At the r2SCAN level, tetragonal ZnCa3ON2 [P4/mmm] shows an average on-site harmonic force constant for calcium of 130 N/m, an average on-site harmonic force constant for zinc of 230 N/m, an average on-site harmonic force constant for oxygen of 110 N/m and an average on-site harmonic force constant for nitrogen of 177 N/m.

According to r2SCAN, Ca3Pd4Ge4 [Immm] has an average on-site harmonic force constant for calcium of 53 N/m, an average on-site harmonic force constant for palladium of 104 N/m and an average on-site harmonic force constant for germanium of 130 N/m.

According to r2SCAN+rVV10, triclinic Al2Si4O12 [P-1] has an average on-site harmonic force constant for aluminum of 381 N/m, an average on-site harmonic force constant for silicon of 776 N/m and an average on-site harmonic force constant for oxygen of 372 N/m.

According to r2SCAN, rhombohedral In4MgCaS8 [R3m] has an average on-site harmonic force constant for calcium of 125 N/m, an average on-site harmonic force constant for magnesium of 77 N/m, an average on-site harmonic force constant for indium of 119 N/m and an average on-site harmonic force constant for sulfur of 113 N/m.

At the r2SCAN+rVV10 level, 1T-rhodium ditelluride [P-3m1] shows an average on-site harmonic force constant for rhodium of 158 N/m and an average on-site harmonic force constant for tellurium of 113 N/m.

According to r2SCAN, orthorhombic CrInZnSe4 [Imma] has an average on-site harmonic force constant for zinc of 78 N/m, an average on-site harmonic force constant for indium of 121 N/m, an average on-site harmonic force constant for chromium of 149 N/m and an average on-site harmonic force constant for selenium of 122 N/m.

At the r2SCAN+U+rVV10 level, orthorhombic MoCoTeO6 [P2_12_12] shows an average on-site harmonic force constant for cobalt of 139 N/m, an average on-site harmonic force constant for molybdenum of 889 N/m, an average on-site harmonic force constant for tellurium of 398 N/m and an average on-site harmonic force constant for oxygen of 239 N/m.

At the r2SCAN level, orthorhombic BaCl2·H2O [Pnma] shows an average on-site harmonic force constant for barium of 78 N/m, an average on-site harmonic force constant for oxygen of 575 N/m, an average on-site harmonic force constant for hydrogen of 280 N/m and an average on-site harmonic force constant for chlorine of 41 N/m.

According to r2SCAN, monoclinic BiGd3O3 [C2/m] has an average on-site harmonic force constant for gadolinium of 168 N/m, an average on-site harmonic force constant for bismuth of 87 N/m and an average on-site harmonic force constant for oxygen of 132 N/m.

At the r2SCAN+rVV10 level, rhombohedral ZrGa2I6 [R-3] shows an average on-site harmonic force constant for gallium of 28 N/m, an average on-site harmonic force constant for zirconium of 137 N/m and an average on-site harmonic force constant for iodine of 53 N/m.

At the r2SCAN level, orthorhombic neodymium metaphosphate [C222_1] shows an average on-site harmonic force constant for neodymium of 217 N/m, an average on-site harmonic force constant for phosphorus of 1041 N/m and an average on-site harmonic force constant for oxygen of 391 N/m.

According to r2SCAN+U, trigonal cesium hexachlorouranate(IV) [P-3m1] has an average on-site harmonic force constant for cesium of 17 N/m, an average on-site harmonic force constant for uranium of 255 N/m and an average on-site harmonic force constant for chlorine of 54 N/m.

At the r2SCAN level, trigonal Cu2BaGeS4 [P3_121] shows an average on-site harmonic force constant for barium of 83 N/m, an average on-site harmonic force constant for copper of 50 N/m, an average on-site harmonic force constant for germanium of 240 N/m and an average on-site harmonic force constant for sulfur of 133 N/m.

At the r2SCAN level, cubic rubidium dodecahydro-closo-dodecaborate [Fm-3] shows an average on-site harmonic force constant for rubidium of 25 N/m, an average on-site harmonic force constant for boron of 445 N/m and an average on-site harmonic force constant for hydrogen of 151 N/m.

At the r2SCAN level, orthorhombic Pd3Te2 [Cmcm] shows an average on-site harmonic force constant for palladium of 70 N/m and an average on-site harmonic force constant for tellurium of 102 N/m.

According to r2SCAN, monoclinic rubidium tungstate [C2/m] has an average on-site harmonic force constant for rubidium of 38 N/m, an average on-site harmonic force constant for tungsten of 1076 N/m and an average on-site harmonic force constant for oxygen of 259 N/m.

According to r2SCAN, tetragonal ZnCaPF [P4/nmm] has an average on-site harmonic force constant for calcium of 91 N/m, an average on-site harmonic force constant for zinc of 92 N/m, an average on-site harmonic force constant for phosphorus of 126 N/m and an average on-site harmonic force constant for fluorine of 87 N/m.

According to r2SCAN, CuSbO3F [P-1] has an average on-site harmonic force constant for copper of 231 N/m, an average on-site harmonic force constant for antimony of 535 N/m, an average on-site harmonic force constant for oxygen of 249 N/m and an average on-site harmonic force constant for fluorine of 113 N/m.

According to r2SCAN, monoclinic GaIn3N4 [Cm] has an average on-site harmonic force constant for indium of 252 N/m, an average on-site harmonic force constant for gallium of 225 N/m and an average on-site harmonic force constant for nitrogen of 238 N/m.

At the r2SCAN level, trigonal RuMgBiO6 [P-31c] shows an average on-site harmonic force constant for bismuth of 384 N/m, an average on-site harmonic force constant for magnesium of 91 N/m, an average on-site harmonic force constant for ruthenium of 569 N/m and an average on-site harmonic force constant for oxygen of 193 N/m.

According to r2SCAN+rVV10, orthorhombic yttrium oxynitrate [Pcca] has an average on-site harmonic force constant for yttrium of 240 N/m, an average on-site harmonic force constant for nitrogen of 934 N/m and an average on-site harmonic force constant for oxygen of 338 N/m.

According to r2SCAN, rhombohedral ScKS2 [R-3m] has an average on-site harmonic force constant for potassium of 44 N/m, an average on-site harmonic force constant for scandium of 125 N/m and an average on-site harmonic force constant for sulfur of 105 N/m.

At the r2SCAN+rVV10 level, hexagonal CdK6Te4 [P6_3mc] shows an average on-site harmonic force constant for potassium of 27 N/m, an average on-site harmonic force constant for cadmium of 71 N/m and an average on-site harmonic force constant for tellurium of 55 N/m.

According to r2SCAN+rVV10, C8H4MnO4 [P2/c] has an average on-site harmonic force constant for manganese of 149 N/m, an average on-site harmonic force constant for hydrogen of 230 N/m, an average on-site harmonic force constant for carbon of 792 N/m and an average on-site harmonic force constant for oxygen of 405 N/m.

At the r2SCAN+U level, brownmillerite Co2La2O5 shows an average on-site harmonic force constant for lanthanum of 171 N/m, an average on-site harmonic force constant for cobalt of 195 N/m and an average on-site harmonic force constant for oxygen of 140 N/m.

According to r2SCAN+U, orthorhombic MnNaKO2 [Cccm] has an average on-site harmonic force constant for potassium of 38 N/m, an average on-site harmonic force constant for sodium of 79 N/m, an average on-site harmonic force constant for manganese of 172 N/m and an average on-site harmonic force constant for oxygen of 123 N/m.

At the r2SCAN+rVV10 level, triclinic GaInZnTe2Se2 [P1] shows an average on-site harmonic force constant for zinc of 89 N/m, an average on-site harmonic force constant for indium of 130 N/m, an average on-site harmonic force constant for gallium of 138 N/m, an average on-site harmonic force constant for tellurium of 115 N/m and an average on-site harmonic force constant for selenium of 119 N/m.

According to r2SCAN+rVV10, triclinic C3BiH9 [P-1] has an average on-site harmonic force constant for carbon of 676 N/m, an average on-site harmonic force constant for bismuth of 237 N/m and an average on-site harmonic force constant for hydrogen of 217 N/m.

According to r2SCAN, Ba2CaO3 [P-3m1] has an average on-site harmonic force constant for barium of 99 N/m, an average on-site harmonic force constant for calcium of 91 N/m and an average on-site harmonic force constant for oxygen of 69 N/m.

According to r2SCAN, rhombohedral Ba2SrB2O6 [R-3m] has an average on-site harmonic force constant for barium of 97 N/m, an average on-site harmonic force constant for strontium of 151 N/m, an average on-site harmonic force constant for boron of 594 N/m and an average on-site harmonic force constant for oxygen of 276 N/m.

According to r2SCAN, tetragonal Cu2EuGe2 [I4/mmm] has an average on-site harmonic force constant for europium of 91 N/m, an average on-site harmonic force constant for copper of 81 N/m and an average on-site harmonic force constant for germanium of 131 N/m.

According to r2SCAN+U+rVV10, hexagonal VCsBr3 [P6_3/mmc] has an average on-site harmonic force constant for cesium of 22 N/m, an average on-site harmonic force constant for vanadium of 130 N/m and an average on-site harmonic force constant for bromine of 64 N/m.